Task: estimate the r2SCAN+rVV10 result for SnPtO (No. 14).
Answer: density 11.46 g/cm³, energy above competing phases 202 meV/atom, cohesive energy 5.16 eV/atom and states at Fermi level 0.24 per eV per atom

Q: What does r2SCAN+rVV10 give for Co2Sb2Se5 (No. 26) (NM calculation)?
A: The density is 6.65 g/cm³, the cohesive energy is 3.45 eV/atom and the states at Fermi level is 0.268 per eV per atom.

Task: estimate the PBEsol result for Pd2NiLi (No. 123).
Answer: density 9.23 g/cm³, energy above competing phases 57 meV/atom and states at Fermi level 1.11 per eV per atom

Q: What does r2SCAN+U+rVV10 give for MoLi2P5O15 (No. 11)?
A: The density is 2.88 g/cm³ and the energy above competing phases is 38 meV/atom.

Q: What does r2SCAN give for BaZrNbSe5 (P1)?
A: The density is 5.13 g/cm³, the energy above competing phases is 50 meV/atom, the cohesive energy is 4.90 eV/atom and the states at Fermi level is 0.15 per eV per atom.

Task: estimate the r2SCAN result for Ba2GeO3 (No. 14).
Answer: density 5.83 g/cm³, energy above competing phases 41 meV/atom and cohesive energy 5.23 eV/atom

Q: What does r2SCAN+rVV10 give for YRhS3 (Pnma)?
A: The density is 5.33 g/cm³ and the cohesive energy is 5.38 eV/atom.

Q: What does r2SCAN give for WGdB4 (No. 191)?
A: The density is 10.48 g/cm³, the energy above competing phases is 156 meV/atom, the cohesive energy is 6.57 eV/atom and the states at Fermi level is 0.26 per eV per atom.

Q: What does r2SCAN give for AcZr5Ga3 (P6/mmm)?
A: The density is 7.39 g/cm³, the energy above competing phases is 337 meV/atom, the cohesive energy is 4.69 eV/atom and the states at Fermi level is 0.64 per eV per atom.

Task: estimate the r2SCAN+U result for LiFe2F6 (P42nm).
Answer: density 3.82 g/cm³ and energy above competing phases -9 meV/atom

Q: What does r2SCAN+U give for CrSc2ZnO6 (No. 146)?
A: The density is 4.69 g/cm³ and the energy above competing phases is 107 meV/atom.

Task: estimate the r2SCAN result for FeYC2 (No. 38).
Answer: density 5.63 g/cm³, energy above competing phases 28 meV/atom, cohesive energy 6.29 eV/atom and states at Fermi level 0.04 per eV per atom